{"compound": "Ti3AlC2 on a diamond (110) substrate", "method": "r2SCAN meta-GGA", "interface energy [J/m²]": 0.26}
{"compound": "interface between Al3Sc (111) and VN (110)", "method": "r2SCAN+rVV10", "spacing [Å]": 1.57}
{"compound": "interface between TiAl (101) and LaAlO3 (10−14)", "method": "r2SCAN+rVV10 with HSE06 band edges", "electron barrier [eV]": 0.98}
{"compound": "Mg2Sn (111) contacted by SrAg5 (0001)", "method": "r2SCAN+rVV10 with HSE06 band edges", "remark": "this method failed a lab check: a barrier's change between two metals on one substrate", "electron barrier [eV]": 0.01, "hole barrier [eV]": 0.03}
{"compound": "YGa on a SiGe (110) substrate", "method": "r2SCAN with HSE06 band edges", "remark": "this method failed its lab check", "electron barrier [eV]": 0.65, "hole barrier [eV]": 0.38}
{"compound": "MgS/Ge, strained to GaAs (110)", "method": "HSE06 + spin-orbit coupling", "hole barrier from the first layer into the second [eV]": -3.314, "calculated first layer's gap [eV]": 4.532, "calculated second layer's gap [eV]": 0.711}
{"compound": "NiBr2 (0001)/BeSe (111)A interface", "method": "r2SCAN+rVV10 with HSE06 band edges", "valence offset (film less substrate) [eV]": -1.80, "conduction offset (film less substrate) [eV]": -1.86}
{"compound": "NaMgF3 (010)/ZnSe (110) interface", "method": "r2SCAN+rVV10 with HSE06 band edges", "valence offset (film less substrate) [eV]": -4.45, "conduction offset (film less substrate) [eV]": 2.82}
{"compound": "largely disordered BeTa on amorphous HfO2 with 4.5 O/nm² between them", "method": "r2SCAN meta-GGA", "remark": "a learned potential made the glass", "work function of the parted electrode [eV]": 4.530}
{"compound": "TiSi2 (010) (Cmcm) deposited on ZnTe (110)", "method": "r2SCAN+rVV10", "remark": "this method failed a lab check: work of separation", "work of separation [J/m²]": 1.23}
{"compound": "AuSn4 (001) deposited on AlGa3N4 (010) [wurtzite (11-20)]", "method": "r2SCAN+rVV10", "remark": "this method failed a lab check: work of separation", "work of separation [J/m²]": 1.34}
{"compound": "InAlAs2 channel with an Al0.5Si0.5O1.27N0.32 dielectric", "method": "r2SCAN meta-GGA", "remark": "a learned potential made the glass; this method failed its lab check", "insulator density [g/cm³]": 2.522, "insulator's optical permittivity": 2.599}